First-principles data

compound  space group  case  theory  computed band gap [eV]
InGa7Se6S2  P3m1  -1% uniaxial strain along [11-20]  HSEsol+SOC  1.7